First-principles data

PET-OMat-S (machine-learned potential) predicts that Sr4CaTe5 [I4/mmm] has a mean atomic volume of 37.0 Å³/atom.
PET-OMat-S (machine-learned potential) gives rhombohedral LuSc3GaN5 [R3m] a mean atomic volume of 11.6 Å³/atom.
DFT-PBEsol gives LiNbPtZn [F-43m] a mean atomic volume of 14.3 Å³/atom.
PET-OMat-S+D3(BJ) (machine-learned potential) gives orthorhombic Al2B3N5 [Imm2] a mean atomic volume of 7.6 Å³/atom.
vdW-DF3-opt1 gives HgZn2S2Se [Cm] a mean atomic volume of 22.3 Å³/atom.
PET-MAD-S 1.6 (machine-learned potential) predicts that V2TaWGe8 [P-1] has a mean atomic volume of 15.0 Å³/atom.
DFT (LDA) gives half-Heusler TaFeSb a mean atomic volume of 16.5 Å³/atom.
HSE12s predicts that cubic FeRhCoSi [F-43m] (+2% uniaxial strain along [001]) has a mean atomic volume of 12.5 Å³/atom.